Calculated properties

With GGA-PBE, we obtain for ordered Na0.25Li1.75O in R-3m an enthalpy of formation of -1.51 eV per atom.
With PBE+D3(BJ), we obtain for NaBiS2 in R-3m an enthalpy of formation of -0.90 eV per atom.
Calculations on ordered Sn0.25Si0.75O2 in Immm with GGA-PBEsol yield an enthalpy of formation of -2.40 eV per atom.
With rev-vdW-DF2, we obtain for VWSe2S2 in P3m1 an enthalpy of formation of -0.68 eV per atom.
Calculations on Ba2MnB2O6 in R-3m with PBE+U yield an enthalpy of formation of -2.96 eV per atom.
Calculations on B8CrMo in C2/m with MS2 (remark: doubtful: it includes the strain energy of another functional's geometry) yield an enthalpy of formation of -0.14 eV per atom.
With SevenNet-l3i5 (machine-learned potential), we obtain for Al2Ga2InSb5 in Imm2 an enthalpy of formation of -0.14 eV per atom.
With GGA-PBEsol, we obtain for LuSbBi in C2 an enthalpy of formation of -0.56 eV per atom.